With HSE06@PBE, we obtain for SnSi7C8 in Pm a calculated band gap of 2.42 eV.
Experimentally, TaC (Fm-3m) has a bulk modulus of 330 GPa (298 K, isothermal). Calculations on rock-salt TaC in Fm-3m with AM05 yield a bulk modulus of 352 GPa.